Ru(0001), with a quarter layer of O in hcp hollows (2×2), surface Ru atom (bonded to O and 9 Ru, and to Zr of the adsorbate; 1.2 Å below the adsorbate-free surface's top heavy atom) beside intact adsorbed Zr(NMe2)4, coverage 0.99 per nm² by r2SCAN ΔSCF on r2SCAN+rVV10 geometries (remark: its lab check passed, but had no case like this) => Ru 3d5/2 core-level binding energy (CLBE, Fermi-level reference, aligned to one measured peak) 279.87 eV, Ru 3d5/2 relative binding energy (substrate line set to zero) -0.13 eV, Ru 3d5/2 core-level shift excluding final-state screening, relative to the same line of the substrate -0.12 eV, relaxation contribution to the Ru 3d5/2 chemical shift with respect to the substrate peak -0.01 eV